- Pt$_2$AgNiSi$_4$ (space group Pm): DFT-PBE average Ag-site bond length (10 nearest neighbors) 2.776 Å
- RuPtAg2Al8 (space group C2): DFT-PBE average Ag-site bond length (10 nearest neighbors) 2.676 Å